tetragonal SnPbSi₁₄ in No. 111 was studied in PET-OMat-S (machine-learned potential), where its softest optical mode frequency at q = 0 (negative if unstable) equals 65.50 cm⁻¹.
Within PET-MAD-S 1.6 (machine-learned potential), trigonal ordered Mg₀.₁₂₅Hg₀.₂₅Zn₀.₆₂₅Te in No. 156 is found to have a softest optical mode frequency at q = 0 (negative if unstable) of 15.41 cm⁻¹.
Al2SeS in P-6m2 (+1.6% biaxial strain in the (0001) plane) was studied in PET-OMat-S+D3(BJ) (machine-learned potential), where its softest optical mode frequency at q = 0 (negative if unstable) equals 10.52 cm⁻¹.
WMoO6 in P4mm (+1.6% uniaxial strain along [100], other dimensions held) was studied in PBE, where its softest optical mode frequency at q = 0 (negative if unstable) equals -404.6 cm⁻¹.